DFT results

C11b WSi2 with Ag substituted on W sites at the (112)[1-10] symmetric tilt grain boundary, solute coverage of one atom per 0.82 nm²; r2SCAN (remark: not checked against measurements); segregation energy at the most stable site, relative to a substitutional site in bulk WSi2 (negative = favorable segregation) -1.00 eV
copper on Si sites in the tetragonal WSi2(110) / N-terminated TiN(111) coincidence interface, solute at the most compressed of the Si sites, 0.71 nm² of interface per solute, matching 4:9 surface unit cells, rotated 0.2°, TiN at 1.2% and 0.4% strain; r2SCAN (remark: not checked against measurements; an idealized interface, with no sites tried inside the TiN); segregation energy relative to a substitutional site in bulk WSi2 (negative = favorable segregation) 0.40 eV